| compound | space group | system | functional | remark | E_f [eV] |
|---|---|---|---|---|---|
| La4Sn2O | P21/m | neutral O vacancy, supercell size: 28 atoms, reference: pure elements | SevenNet-0 (machine-learned potential) | - | 6.09 |
| Ta3W2N5 | Amm2 | neutral N vacancy (site 3 of 5), supercell size: 50 atoms, reference: pure elements | PET-OMat-S (machine-learned potential) | - | 2.53 |
| Sr2AuAl | R3m | neutral Al-on-Au antisite defect, supercell size: 52 atoms, reference: pure elements | r2SCAN+SOC | doubtful: it includes the strain energy of another functional's geometry | 1.28 |
| Sc5SbTe5 | P-1 | neutral Sb-on-Te antisite defect (site 2 of 3), supercell size: 33 atoms, reference: pure elements | PBEsol | - | 0.70 |
| Sr2MgPoO6 | C2/m | neutral Sr vacancy, supercell size: 30 atoms, reference: pure elements | HSE06 | doubtful: it includes the strain energy of another functional's geometry | 10.89 |
| Ti3Ni4Si4 | C2/m | neutral Ti vacancy (13-fold site), supercell size: 33 atoms, reference: pure elements | r2SCAN+rVV10 | doubtful: it includes the strain energy of another functional's geometry | 3.85 |
| Li2SnF6 (lithium hexafluorostannate) | P42/mnm | neutral H interstitial defect, supercell size: 36 atoms, reference: pure elements | r2SCAN | - | 2.17 |
| Ge3Sb2SeTe5 | Cm | neutral Cu interstitial defect, supercell size: 33 atoms, reference: pure elements | vdW-DF-cx | doubtful: it includes the strain energy of another functional's geometry | 1.54 |